[DFT-r2SCAN] La5Zr3N8 [R-3m], neutral point defect Va_{N}: change of the net moment by a vacancy = 1.17 μB
[r2SCAN+rVV10] K2Ag2GeSe4 [Fddd], neutral Ag vacancy: change of the net moment by a vacancy = 0.00 μB
[DFT-r2SCAN] MgMo3S4 [P-1], neutral S vacancy: change of the net moment by a vacancy = 0.00 μB
[DFT-r2SCAN] bunsenite (NiO), neutral point defect Va_{O}: change of the net moment by a vacancy = 0.00 μB
[DFT-r2SCAN] Gd4Al4O11 [Pm], neutral point defect Va_{O}: change of the net moment by a vacancy = 0.00 μB
[r2SCAN+rVV10] ZnInAsTe [R3m], neutral point defect Va_{Zn}: change of the net moment by a vacancy = 0.00 μB
[DFT-r2SCAN] orthorhombic Gd2TiO5, neutral point defect Va_{O}: change of the net moment by a vacancy = 0.00 μB
[DFT-r2SCAN] AgPSe [Pnma], neutral Ag vacancy: change of the net moment by a vacancy = 0.00 μB
[DFT-r2SCAN] Sr2PdIn3 [Cm], neutral point defect Va_{Pd}: change of the net moment by a vacancy = 0.00 μB
[DFT-r2SCAN] Tm3Ru2Cd [P4/mmm], neutral Tm vacancy (remark: 4f moments left out): change of the net moment by a vacancy = 0.00 μB
[r2SCAN+rVV10] KInTe2 [I4/mcm], neutral Te vacancy: change of the net moment by a vacancy = 0.00 μB
[DFT-r2SCAN] MnFe2Ge3 [Cmmm], neutral point defect Va_{Mn}: change of the net moment by a vacancy = 2.46 μB